First-principles data

Sn₂Pb₂SSe₃(110) surface in P4mm, #99, 14.9 Å thin film / sX-LDA / calculated minimum vertical band gap: 0.390 eV
Mo3S3SeTe2 in Cm / HSE12s / calculated band gap: 1.13 eV
ScGe₂TaO₈ in I4̄m2, #119, neutral Ge monovacancy (site 1 of 2), 24-atom supercell, elemental reference states / LDA (remark: doubtful: it includes the strain energy of another functional's geometry) / E_form: 12.01 eV
YLa₄Mg₃ in P4/mmm, #123 / MGGAC / DOS within ~0.2 eV of EF: 1.121 states/eV per atom
YbCuSb in P63mc, (11-20) surface, 4.5 Å film / r2SCAN (remark: 4f levels left out) / electron affinity: 3.09 eV
GaIn₇Se₅S₃ in Pm, #6, 2D sheet, N = 2 layers / r²SCAN+rVV10 (remark: doubtful) / electron affinity: 4.34 eV
Ag2Cu2Al in P3m1, neutral Al-on-Cu antisite (site 2 of 4), 40-atom cell / HSE06 / DOS within ~0.4 eV of EF: 0.216 states/eV per atom
TaSnPtS6, sheet / rev-vdW-DF2 (remark: doubtful) / work function Φ: 5.30 eV
TaZr₂SiC₄ in P3m1, #156 / PET-MAD-S 1.6 (machine-learned potential) / elastic stiffness coefficient c44: 57.07 GPa / Poisson's ratio from the Hill-averaged bulk and shear moduli: 0.310 / speed of sound (longitudinal, polycrystalline): 6.507 km/s / transverse acoustic velocity vT in polycrystalline form: 3.411 km/s / elastic Debye temperature θD: 468.0 K
ZnRu₂W(110) surface in Fm3̄m, #225, 8.6 Å thin film / r²SCAN+SOC / E_surf: 2.73 J/m²
Sn2ZnO3 in Pmn21 / MACE-MPA-0+D3(BJ) (machine-learned potential) (remark: without LO-TO splitting) / highest phonon wavenumber at q = 0 (without LO–TO splitting): 564 cm^-1
W₃V₃Ge₂(101̄0) surface in R32, #155, 9.8 Å thin film / vdW-DF3-opt2 (remark: doubtful: it includes the strain energy of another functional's geometry) / E_surf: 2.90 J/m²
tantalum monophosphide(100) surface in I4₁md, #109, 8.3 Å thin film / r2SCAN / E_surf: 2.97 J/m²
Ag2SiSe3 in P21/c, S substituting for Se (4-fold site), 1 in 12 / HSE06 / calculated widest DOS gap near the Fermi level EF: 1.788 eV / calculated electronic gap between occupied and empty levels: 1.788 eV
BiRu₃Ti₂Sb in Cm, #8 / HSE06 / average volume per atom: 17.0 Å3/atom
FeSb₄ in C2, #5, Ru-for-Fe substitution, 1 in every 6 substituted / MACE-MPA-0+D3(BJ) (machine-learned potential) / substitutional energy: -0.45 eV
Ti₂CSb(112̄0) surface in R3̄m, #166, 6.4 Å thin film / rev-vdW-DF2 / DOS within ~0.2 eV of EF: 0.665 states/eV per atom
Sn₃Se₄ in C2/m, #12 / r²SCAN+rVV10 (remark: doubtful) / DOS within ~0.4 eV of EF: 0.411 states/eV per atom
bixbyite gallium sesquioxide, neutral Ga monovacancy (site 1 of 2), supercell size: 40 atoms / r2SCAN / average outward displacement of the defect's nearest neighbors: 0.126 Å / largest displacement of a host atom: 0.200 Å
AlRhHf(010) surface in Pnma, #62, 8.5 Å thin film / r²SCAN+SOC / work function Φ: 4.49 eV
delafossite silver aluminium oxide in R3̄m, #166, Nb-for-Al substitution, 1 in every 13 substituted / r2SCAN / substitutional energy: 3.32 eV
Ca₆SeTe₂S₃ in C2, #5 / PBEsol / average volume per atom: 25.8 Å3/atom
Pt2AuGa2 in P4/mbm / r2SCAN / cell length a: 7.440 Å / c: 2.838 Å / mass per unit volume: 15.36 g/cm^3 / nearest-neighbor distance averaged over all atoms: 2.610 Å / shortest interatomic distance d_min: 2.552 Å
Ca4ZnO5 in I4, (110) surface, 10.4 Å film / LDA (remark: doubtful: it includes the strain energy of another functional's geometry) / E_surf: 1.35 J/m²